## amorphous oxide with a metal composition of In:Ga:Zn = 3:2:1, O atom (bonded to 2 In and 1 Ga; 3.17 Å from the defect) at an O vacancy (charge +2; the missing O was bonded to 1 In and 2 Ga; nearest metals In at 2.2 Å, Ga at 2.4 Å, Ga at 3.2 Å, In at 3.7 Å and Ga at 3.8 Å)
r²SCAN results
remark: not checked against measurements; a learned potential made the glass; without the cell's charged background, about 0.2 eV higher per unit of positive charge; with the core hole its sign may differ
O 1s binding energy shift without final-state effects, relative to the O average in the defect-free film: -0.36 eV
initial-state oxygen 1s core-electron binding energy minus that of the same atom without the defect: 0.00 eV

## Zn on Hf's site near the interface of amorphous HfO2 on amorphous InGa3Zn2O8, 0.9 Å into the amorphous HfO2 from interface 2, at a site bonded to 6 O, Fermi level at the VBM of amorphous InGa3Zn2O8, against hcp Zn and hcp Hf
HISS results
remark: one site in one model; a hybrid's energy for a metal is a doubtful reference; not checked against measurements
formation energy of the 0 charge state: 8.82 eV
formation energy of the -1 charge state: 11.53 eV
formation energy of the -2 charge state: 13.32 eV

## clean GaAs(110), C atom (bonded to 3 H and Ga; C-Ga 1.96 Å) of intact adsorbed GaMe3, adsorbate coverage of 0.74 per nm²
r2SCAN ΔSCF on r2SCAN+rVV10 geometries results
remark: not checked against measurements; at best metastable, as a reacted form is lower
C 1s core-level shift (CLS) referenced to C with 3 H and one Ga as bonded neighbors in the free TMGa molecule: -1.41 eV
ΔE_IS(C 1s) vs. C bonded to 3 H and Ga in gaseous GaMe3: 0.07 eV
final-state effect on the carbon 1s binding-energy shift relative to carbon bonded to 3 H and Ga in gas-phase trimethylgallium: -1.48 eV

## RuCl2(CO)3(ads) → RuCl(CO)3(ads) + Cl(ads) on Al-terminated RuAl(100), C2H5-precovered at 3.7 nm⁻², supercell area of 1.07 nm²
rev-vdW-DF2 results
remark: this method missed its lab check on clean surfaces' barriers; the layer rearranges into a higher form than its reference, and a lower one may exist
forward barrier E_a,fwd, referenced to the adsorbed reactant: 0.58 eV
transition-state level on the energy profile, with the gas-phase reactant as zero: -2.91 eV

## amorphous oxide with a metal composition of In:Ga:Zn = 2:3:1, Ga atom (with a share of the trapped electrons; neighbours O at 1.88, 1.91 and 1.96 Å; nearest metal In at 2.65 Å; 3.05 Å from the defect) at interstitial H (charge -1; as a hydroxyl; nearest metals Ga at 2.4 Å, Zn at 2.6 Å, In at 2.8 Å, Ga at 3.0 Å and Ga at 3.1 Å)
HSE06 on r2SCAN geometries results
remark: such values missed their lab check; a learned potential made the glass; metals trap two of the electrons, and in HSE06 such forms are almost never as stable as charge +1; includes a lasting rearrangement of the glass; the sign means little, as η is near 1
NQCC C_Q for Ga-71: -29.2 MHz
quadrupole asymmetry parameter η: 0.92

## α-cristobalite SiO2(101) with 2.4 OSiMe3 and 2.4 OH per nm², C atom (in C10H10Ni; bonded to H, 2 C and Ni; one of 8 alike) of reacted NiCp2 (turned into C11H13Ni (with CH3 from the slab, on Si)), coverage 0.61 per nm²
r2SCAN+rVV10 results
remark: one of several forms of this termination; other products may be lower
bonded C–H distance: 1.08 Å
smallest bonded C–C distance: 1.42 Å
length of the longest carbon–carbon bond: 1.43 Å
bonded C–Ni distance: 2.07 Å
vertical distance above the highest heavy atom of the adsorbate-free surface: -0.4 Å

## bare CoSi2(111), ending in a Si-Co-Si trilayer, ordered monolayer of the amine C8H19N (R-NH2 → RNH2*, R = octyl), molecular coverage 4.1 nm⁻², 2 per periodic cell
optB88-vdW on rev-vdW-DF2 geometries results
remark: this kind of calculation missed its lab check; such changes were mostly too negative; noisy by about 0.05 eV; not every molecule is bonded to the surface
work-function modification Δϕ due to the coating: -2.41 eV

## monoclinic HfO2 (space group P2_1/c), Mg-F pair (Mg_Hf–F_O), charge 0, spin 1/2, on the O site with 3 Hf at a mean 2.08 Å, about C1 symmetry, nucleus: O with 3 Hf at 2.03 to 2.16 Å, 2.88 Å from the atom with the most spin
r2SCAN on HSE06 geometries results
remark: this charge is never the stable one
¹⁷O quadrupolar coupling constant C_Q: -1.03 MHz
atomic spin population (Voronoi partitioning): 0.039 electrons

## a W vacancy near the interface of amorphous Al2O3 on monolayer WSe2, 3.2 Å into the monolayer WSe2 from interface 2, at a site bonded to 6 Se
r2SCAN+rVV10 results
remark: one site in one model; the same calculation in HSE06 missed its lab check
U_eff (q = +1): 0.34 eV

## interstitial H at the Σ9 (221)[1-10] symmetric tilt grain boundary in diamond-cubic Si, most stable site, charge -1, one solute atom per 1.33 nm²
r²SCAN results
remark: no finite-size charge correction
smallest H-Si spacing around the H solute: 1.61 Å
Bader charge of the H solute: -0.64 e
H solute Voronoi volume: 17.4 Å3

## amorphous form of Ga2O3, O atom (bonded to 3 Ga; 2.77 Å from the defect) at interstitial H (charge +1; as a hydroxyl; nearest metals Ga at 2.4 Å, Ga at 2.5 Å, Ga at 2.7 Å, Ga at 3.0 Å and Ga at 3.5 Å)
r²SCAN results
remark: such values missed their lab check; a learned potential made the glass; includes a lasting rearrangement of the glass
NQCC C_Q for ¹⁷O: 4.65 MHz
quadrupole asymmetry parameter η: 0.48

## Ga-Zn-O in the amorphous phase (Ga:Zn at. ratio 1:1), O atom (bonded to 1 Ga and 3 Zn; 3.16 Å from the defect) at interstitial H (charge +1; as a hydroxyl; nearest metals Zn at 2.5 Å, Ga at 2.5 Å, Ga at 2.5 Å, Ga at 2.6 Å and Zn at 2.8 Å)
r²SCAN results
remark: not checked against measurements; a learned potential made the glass; includes a lasting rearrangement of the glass; without the cell's charged background, about 0.2 eV higher per unit of positive charge; with the core hole its sign may differ
O 1s binding energy shift without final-state effects, relative to the O average in the defect-free film: 0.03 eV
initial-state oxygen 1s core-electron binding energy minus that of the same atom without the defect: -0.18 eV

## substitutional Zr on one Si site 5.1 Å below the Si-terminated PtSi(011) surface, c > a > b cell setting
BEEF-vdW on rescaled rev-vdW-DF2 geometries results
remark: the same calculation in rev-vdW-DF2 missed its lab check on pure metals
reaction energy ΔE for host + Zr(s) → Zr-substituted host + Si(s): 0.33 eV

## bilayer of H-WSTe (S-W-Te from the bottom) on H-WSTe (Te-W-S from the bottom) in AbA BaB stacking, stacking sequence read from the bottom up, capital letters denote anions
HSE06 on r2SCAN+rVV10 geometries results
remark: not checked against measurements
valence-band maximum (VBM) at Γ vs. vacuum above the slab: -3.968 eV
fraction of the VBM state localized on layer 1 from the bottom: 50 %
fraction of the VBM state localized on layer 2 from the bottom: 50 %
conduction band edge E_c at 0.56 of the Γ–K distance from the zone center, relative to the vacuum level on the upper side: -2.930 eV
CBM weight on layer 1 from the bottom: 50 %
CBM weight on layer 2 from the bottom: 50 %

## O dangling bond (backed by two Hf) near the interface of amorphous HfO2 on monolayer MoS2, 1.4 Å into the amorphous HfO2 from interface 2, total charge 0, reaction: O-H + H′2 → O-H′ + HH′
r2SCAN+rVV10 results
remark: one path at one site in one model; not checked against measurements
barrier for the forward reaction: 1.26 eV
activation energy of the reverse reaction: 1.29 eV
ΔE_rxn: -0.03 eV

## zinc-blende InP, substitutional As on the In site, charge +1, spin 1/2, about Td symmetry, nucleus: In with 4 P at 2.56 Å, 4.97 Å from the atom with the most spin, mean of 12 alike
r2SCAN on HSE06 geometries results
remark: the isotropic part lacks core polarization; in a test radical the isotropic part was over 25% off the all-electron value
isotropic hyperfine coupling constant a_iso for ¹¹⁵In: -3.99 MHz
b(¹¹⁵In) (A∥ = a + 2b): -0.18 MHz